First-principles data

1. PuBr3-type NpBr3: r2SCAN+rVV10 electron effective mass along b 21 m0, me* along a 27 m0
2. RbTaCl6 in R-3m: r2SCAN+rVV10 ab-plane effective electron mass 2.1 m0, me*[001] 2.4 m0
3. AgAsS2 in P21: r²SCAN conduction-band effective mass at 3° from the a axis 0.19 m0, electron effective mass along b 0.85 m0, electron effective mass in a direction tilted 3 degrees from the perpendicular to the ab plane 1.2 m0
4. K2NaAgSe2 in Ibam, #72: r2SCAN+rVV10 me*[001] 0.24 m0, electron effective mass along b 0.24 m0, me* along a 0.25 m0
5. MgCdO2 in R-3m, #166: r²SCAN ab-plane effective electron mass 0.27 m0, me*[001] 0.24 m0
6. Rb2Bi2Ga2O7 in P-3m1, #164: r²SCAN ab-plane effective electron mass 0.68 m0, me*[001] 1.4 m0
7. C13H14OS in P-1: r2SCAN+rVV10 me* at 4° from b 2.3 m0, mn* at 11° to the bc-plane normal 2.6 m0, electron effective mass me* at 16° from c 3.4 m0
8. Rb3La2BiSe6 in C2/m, #12: r2SCAN+rVV10 electron effective mass in a direction tilted 2 degrees from the perpendicular to the ab plane 0.70 m0, electron effective mass perpendicular to that direction 1.1 m0